First-principles data

compound; symmetry; system; functional; remark; result
diamond cubic Si; -; Sn–N defect pair (Sn_Si–N_i), lowest-energy configuration for each charge state; DFT-r2SCAN; -; "lowest principal value of the elastic dipole (positive if it expands the crystal) (charge -1, Fermi level at the valence band top) -3.3 eV; middle principal value of the elastic dipole (positive if it expands the crystal) (charge -1, Fermi level at the valence band top) 8.4 eV; highest principal value of the elastic dipole (positive if it expands the crystal) (charge -1, Fermi level at the valence band top) 19.4 eV"
cubic Y2O3; Ia-3; interstitial Si, in the lowest form on its migration path; DFT-r2SCAN; not checked against measurements; "lowest principal value of the elastic dipole (positive if it expands the crystal) (charge +4, Fermi level at the valence band top) 18.3 eV; middle principal value of the elastic dipole (positive if it expands the crystal) (charge +4, Fermi level at the valence band top) 19.8 eV; highest principal value of the elastic dipole (positive if it expands the crystal) (charge +4, Fermi level at the valence band top) 22.6 eV"
HfZrO4; Pc; interstitial O next to interstitial O, an ordered alloy, in its lowest form at each charge; DFT-HSE06; not checked against measurements; "lowest principal value of the elastic dipole (positive if it expands the crystal) (charge 0) 11.9 eV; middle principal value of the elastic dipole (positive if it expands the crystal) (charge 0) 12.2 eV; highest principal value of the elastic dipole (positive if it expands the crystal) (charge 0) 26.8 eV"
InGaZnO4; P2/m, monoclinic; Sc replacing Ga (Sc_Ga), cation-ordered structure, lowest-energy configuration for each charge state; DFT-HSE06; not checked against measurements; "lowest principal value of the elastic dipole (positive if it expands the crystal) (charge 0) 5.2 eV; middle principal value of the elastic dipole (positive if it expands the crystal) (charge 0) 7.0 eV; highest principal value of the elastic dipole (positive if it expands the crystal) (charge 0) 7.1 eV"
wurtzite AlN; P63mc, hexagonal; Re replacing Al (Re_Al), lowest-energy configuration for each charge state; DD-r²SCAN; not checked against measurements; "lowest principal value of the elastic dipole (positive if it expands the crystal) (charge 0) 0.7 eV; middle principal value of the elastic dipole (positive if it expands the crystal) (charge 0) 9.1 eV; highest principal value of the elastic dipole (positive if it expands the crystal) (charge 0) 9.1 eV"
FeSi-type CoSi; -; Ni replacing Co (Ni_Co); DFT-PBEsol; not checked against measurements; "lowest principal value of the elastic dipole (positive if it expands the crystal) 0.6 eV; middle principal value of the elastic dipole (positive if it expands the crystal) 0.6 eV; highest principal value of the elastic dipole (positive if it expands the crystal) 1.5 eV"
theta-Al2O3; -; O vacancy (V_O), lowest-energy configuration for each charge state; DFT-HSE06; "the supercell may bias an open shell's anisotropy; not checked against measurements"; "lowest principal value of the elastic dipole (positive if it expands the crystal) (charge -1, Fermi level at the valence band top) -2.9 eV; middle principal value of the elastic dipole (positive if it expands the crystal) (charge -1, Fermi level at the valence band top) 1.6 eV; highest principal value of the elastic dipole (positive if it expands the crystal) (charge -1, Fermi level at the valence band top) 5.4 eV"
alpha-MoSi2; I4/mmm; Au on Mo's site; DFT-r2SCAN; not checked against measurements; "lowest principal value of the elastic dipole (positive if it expands the crystal) 3.4 eV; middle principal value of the elastic dipole (positive if it expands the crystal) 10.7 eV; highest principal value of the elastic dipole (positive if it expands the crystal) 10.7 eV"
wurtzite ZnO; P63mc, hexagonal; Sn replacing Zn (Sn_Zn), lowest-energy configuration for each charge state; DFT-HSE06; not checked against measurements; "lowest principal value of the elastic dipole (positive if it expands the crystal) (charge +2, Fermi level at the valence band top) 8.5 eV; middle principal value of the elastic dipole (positive if it expands the crystal) (charge +2, Fermi level at the valence band top) 12.4 eV; highest principal value of the elastic dipole (positive if it expands the crystal) (charge +2, Fermi level at the valence band top) 12.4 eV"
face-centered cubic Ir; -; Mg–vacancy pair (Mg_Ir–V_Ir), at the global minimum of its migration energy profile; DFT-PBEsol; this method missed its lab check; "lowest principal value of the elastic dipole (positive if it expands the crystal) -11.6 eV; middle principal value of the elastic dipole (positive if it expands the crystal) -9.4 eV; highest principal value of the elastic dipole (positive if it expands the crystal) -6.7 eV"
sinoite (Si2N2O); -; H at an interstitial site (H_i), lowest-energy configuration for each charge state; DFT-HSE06; not checked against measurements; "lowest principal value of the elastic dipole (positive if it expands the crystal) (charge -1, Fermi level at the valence band top) -0.2 eV; middle principal value of the elastic dipole (positive if it expands the crystal) (charge -1, Fermi level at the valence band top) 4.0 eV; highest principal value of the elastic dipole (positive if it expands the crystal) (charge -1, Fermi level at the valence band top) 11.0 eV"
tetragonal GeO2; -; vacancy–H defect pair (V_Ge–H_i), lowest-energy configuration for each charge state; HSEsol; not checked against measurements; "lowest principal value of the elastic dipole (positive if it expands the crystal) (charge -3, Fermi level at the valence band top) 3.1 eV; middle principal value of the elastic dipole (positive if it expands the crystal) (charge -3, Fermi level at the valence band top) 12.2 eV; highest principal value of the elastic dipole (positive if it expands the crystal) (charge -3, Fermi level at the valence band top) 14.1 eV"